[PBEsol] AsGa₃Sb₂(112̄0) surface (space group P3m1), t_film = 4.2 Å: theoretical band-gap energy = 1.11 eV